DFT results

MnGe (manganese monogermanide) (P2₁3, cubic), (001) in-plane biaxial strain of +0.75% by PBEsol => density 8.169 g/cm³, mean distance to the nearest neighbour 2.393 Å, shortest distance from Ge to its first shell of neighbours 2.393 Å, longest distance from Ge to its first shell of neighbours 2.917 Å, strain normal to the (001) plane -0.432 %
PtNi₂PdGe₂Si₂ (Pm, monoclinic) by PBEsol => density 9.240 g/cm³, mean distance to the nearest neighbour 2.346 Å, lattice constant a 5.418 Å, lattice constant b 3.480 Å, lattice constant c 5.913 Å, β of the conventional cell 90.12 °
Ga2In3BN6 (Amm2) by PBEsol => density 7.340 g/cm³, mean distance to the nearest neighbour 1.950 Å, lattice constant a 4.428 Å, lattice constant b 4.471 Å, lattice constant c 13.23 Å, mean distance from the B site to its 6 nearest neighbours 2.016 Å
Ga₂AlP₃ (P3m1, trigonal) by PBE => density 3.442 g/cm³, mean distance to the nearest neighbour 2.382 Å, lattice constant a 3.893 Å, lattice constant c 9.533 Å, mean distance from the P site to its 4 nearest neighbours 2.384 Å
ZrSSe (P3m1) by PBE+D3(BJ) => density 4.880 g/cm³, mean distance to the nearest neighbour 2.595 Å, lattice constant a 3.680 Å, lattice constant c 5.868 Å, mean distance from the Zr site to its 6 nearest neighbours 2.618 Å
BaPbTi₂O₆ (P4/mmm, tetragonal) by PBE => density 6.951 g/cm³, mean distance to the nearest neighbour 2.157 Å, lattice constant a 4.004 Å, lattice constant c 7.992 Å, mean distance from the Pb site to its 12 nearest neighbours 2.814 Å
Mn₉PtNi₂ (P4/mmm, tetragonal) by PBEsol (remark: not the ground state) => density 10.02 g/cm³, mean distance to the nearest neighbour 2.470 Å, lattice constant a 3.552 Å, lattice constant c 10.60 Å, mean distance from the Mn site to its first shell of neighbours 2.566 Å
cubic strontium fluoride (Fm3̄m, cubic), (110) in-plane biaxial strain of -0.5% by PBEsol => density 4.396 g/cm³, mean distance to the nearest neighbour 2.484 Å, shortest distance from F to its first shell of neighbours 2.484 Å, longest distance from F to its first shell of neighbours 2.493 Å, strain normal to the (110) plane 0.431 % [experimental value: unstrained SrF2 (Fm-3m): density 4.24 g/cm³ (293 K)]